Computed values

Crystal; Case; Method; Remark; System potential energy measured from that of the unperturbed target and the free projectile [eV]
bare Pt(111); one impact of a neutral 6.8 eV Xe atom, incident at 30° from the normal, on a line that passes 0.41 Å from Pt at the top and 0.81 Å from Pt 2.3 Å below the top, slab at 0 K, at the moment of the greatest force on the projectile; r2SCAN; "not checked against measurements; one trajectory, not a mean"; 4.33